DFT results

[DFT (r2SCAN)] trinickel silicide (Ni3Si) (Pm-3m), cleavage along the (100) plane, L1_2 phase (remark: this method missed its lab check; r2SCAN probably overstates the clean faces' magnetism; leaves out plastic flow and lattice trapping): Griffith K_Ic for the least tough crack-front direction = 1.31 MPa m^0.5, ideally brittle (Griffith) mode I toughness, maximised over crack front orientation = 1.33 MPa m^0.5